{"compound": "the reaction BCl2* → BCl* + Cl* on Rh(100)", "method": "harmonic transition-state theory on rev-vdW-DF2", "remark": "this method missed its lab check on barriers; no saddle was found on the path", "lg(k_fwd/s⁻¹) at 200 °C": 10.8, "lg(k_fwd/s⁻¹) at 300 °C": 11.4, "lg(k_fwd/s⁻¹) at 400 °C": 11.8, "log10 k_b (s⁻¹ per site, unit coverages) at 300 °C": 0.5}
{"compound": "AlClI₃_ads → AlI₃_ads + Cl_ads on aluminum-terminated NiAl(100)", "method": "harmonic transition-state theory on RPBE//rev-vdW-DF2", "remark": "an adsorbate has partly split", "lg(k_fwd/s⁻¹) at 200 °C": 10.6, "lg(k_fwd/s⁻¹) at 300 °C": 10.9, "lg(k_fwd/s⁻¹) at 400 °C": 11.2}
{"compound": "CHNH(ads) → CH(ads) + NH(ads) on Al-terminated ZrAl3-type ZrAl₃(110)", "method": "harmonic transition-state theory on optB88-vdW//rev-vdW-DF2", "remark": "the same calculation in rev-vdW-DF2 missed its lab check on barriers", "lg(k_fwd/s⁻¹) at 200 °C": 6.4, "lg(k_fwd/s⁻¹) at 300 °C": 7.7, "lg(k_fwd/s⁻¹) at 400 °C": 8.5, "log10 k_b (s⁻¹ per site, unit coverages) at 300 °C": -3.0}
{"compound": "reaction Al(Me-amd)(C2H5)* → Al(C2H5)* + Me-amd* on Al/Cu-terminated η2-CuAl(001) (axes b < c < a)", "system": "Me-amd: N,N'-dimethylacetamidinate", "method": "harmonic transition-state theory on r²SCAN+rVV10//rev-vdW-DF2", "remark": "the same calculation in rev-vdW-DF2 missed its lab check on barriers", "lg(k_fwd/s⁻¹) at 200 °C": 1.4, "lg(k_fwd/s⁻¹) at 300 °C": 3.6, "lg(k_fwd/s⁻¹) at 400 °C": 5.1, "log10 k_b (s⁻¹ per site, unit coverages) at 300 °C": 7.5}